{"compound": "CoPt2Cu3", "space_group": "#156", "method": "PBEsol", "V/N [Å³/atom]": 12.7}
{"compound": "MoSeTe", "space_group": "P-6m2", "method": "PBE+D3(BJ)", "heat of formation [eV per atom]": -0.45}
{"compound": "HfZrCN", "space_group": "#12", "system": "1 + 1 superlattice", "method": "WC", "electronic DOS in a window of about ±0.4 eV centered on the Fermi energy [states/eV per atom]": 0.235}
{"compound": "SnPbSi2Ge4", "space_group": "P3m1", "system": "2 + 2 superlattice", "method": "PET-OMAD-S (machine-learned potential)", "V/N [Å³/atom]": 25.5}
{"compound": "Eu4SeSTe2", "space_group": "#123", "system": "1 + 1 superlattice", "method": "PBEsol", "magnetic moment [μB per atom]": 3.48}
{"compound": "ScInB2O6", "space_group": "#148", "system": "1 + 1 superlattice", "method": "MACE-MPA-0 (machine-learned potential)", "V/N [Å³/atom]": 10.6}
{"compound": "InGaS2", "system": "sheet, two layers, turned 180°, S over S", "method": "PET-OMat-S+D3(BJ) (machine-learned potential)", "adhesion energy between the two layers [J m-2]": 0.186}
{"compound": "HfZr2MoN4", "space_group": "#8", "method": "MACE-MPA-0 (machine-learned potential)", "heat of formation [eV per atom]": -1.15}
{"compound": "Sn2ZrRuO6", "space_group": "R3m", "method": "MACE-MPA-0 (machine-learned potential)", "V/N [Å³/atom]": 14.1}
{"compound": "InGaAlAs3", "space_group": "#7", "system": "2 + 2 superlattice", "method": "revPBE", "hole conductivity effective mass (directional harmonic mean) [m0]": 0.108}
{"compound": "Co2Pt3Ni3", "space_group": "Pmmm", "method": "PBE", "electronic DOS in a window of about ±0.4 eV centered on the Fermi energy [states/eV per atom]": 1.320, "spin polarization near the Fermi level [%]": -56.11, "largest atomic spin magnetic moment [μ_B]": 1.871}
{"compound": "matlockite-type BaFI", "space_group": "P4/nmm", "method": "LDA", "average electronic part of the relative permittivity": 3.686, "long-wavelength index of refraction (isotropic average)": 1.920, "refractive index difference ne − no": -0.058}
{"compound": "In2Te3", "system": "two-dimensional (2D) nanosheet", "method": "LDA", "work function Φ [eV]": 5.50}
{"compound": "Hf2SiGeO8", "space_group": "Cmmm", "system": "2 + 2 superlattice", "method": "PBE0@PBE", "calculated band gap [eV]": 4.16}
{"compound": "TaWSiGe", "space_group": "#25", "system": "2 + 2 superlattice", "method": "PBE", "V/N [Å³/atom]": 16.1}
{"compound": "Zn2SeTe", "space_group": "#115", "method": "Stillinger-Weber (force field)", "V/N [Å³/atom]": 25.6}
{"compound": "In2SeS", "system": "sheet, two layers, turned 180°, Se over In", "method": "PBE+D3(BJ)", "a-axis lattice constant [angstrom]": 3.939, "average distance from each atom to its closest neighbor [angstrom]": 2.593, "out-of-plane distance between the outermost atoms [angstrom]": 13.53, "centre-to-centre interlayer spacing [angstrom]": 8.253}
{"compound": "Sr2CuO2Br", "space_group": "#166", "method": "MACE-MPA-0+D3(BJ) (machine-learned potential)", "heat of formation [eV per atom]": -2.27}
{"compound": "NiCuIn", "space_group": "#156", "method": "RPBE", "remark": "doubtful: it includes the strain energy of another functional's geometry", "heat of formation [eV per atom]": 0.29}
{"compound": "CoPtGeSi", "space_group": "#99", "method": "PET-OMat-S (machine-learned potential)", "bulk modulus B [GPa]": 173}
{"compound": "Pt2NiPdGe4", "space_group": "Pm", "system": "1 + 1 superlattice", "method": "SevenNet-l3i5 (machine-learned potential)", "V/N [Å³/atom]": 16.0}
{"compound": "B1 MgSe", "method": "PBE0@PBE", "calculated band gap [eV]": 3.37, "expt.": "MgSe (zinc blende, F-43m): band gap 4.05 eV (300 K)"}
{"compound": "WS2", "system": "two-dimensional (2D) nanosheet", "method": "PBEsol0", "calculated min. direct gap [eV]": 2.958}
{"compound": "ZnCdHg2S4", "space_group": "#6", "system": "1 + 1 superlattice", "method": "PW91", "V/N [Å³/atom]": 25.1}